First-principles data

Task: estimate the DFT (PBEsol) result for HfNbO4 (#119).
Answer: calculated band gap E_g 0.00 eV